Task: estimate the rev-vdW-DF2//r2SCAN+rVV10 result for the reaction Hf(NMe2)4 → HfC8H24N4(H)* (in which the surface's O-H bond parts, with what it took from the surface in brackets; Hf(NMe2)4 = tetrakis(dimethylamido)hafnium) at a full inhibitor layer of pinacolborane (bound by HBpin + H* → BC6H12O2* + H2; 3.3 per nm²) on amorphous HfO2 with 6.7 OH per nm² (1.19 nm² cell) (remark: not checked against measurements; a higher saddle may lie on the way; one patch of a glass that a learned potential made).
Answer: transition-state level, with the zero of energy at the separated reactants 2.90 eV and activation barrier relative to the adsorbed state 3.50 eV